HSE06 hybrid DFT predicts that Nb(Zr)–Ge(Zr) in monoclinic zirconium(IV) oxide (P21/c, no. 14) (charge 0, spin 1/2, about C1 symmetry, nucleus: Nb with 7 O at 1.94 to 2.30 Å, part of the defect, 3.88 Å from the atom with the most spin) (remark: transition-metal guests' couplings missed their lab check; this charge is never the stable one) has a principal ⁹³Nb hyperfine value (smallest in size) of -5.18 MHz, a principal ⁹³Nb hyperfine value (middle in size) of -10.1 MHz, a principal ⁹³Nb hyperfine value (largest in size) of -11.1 MHz and a core-polarization part of the isotropic ⁹³Nb hyperfine coupling of -0.88 MHz.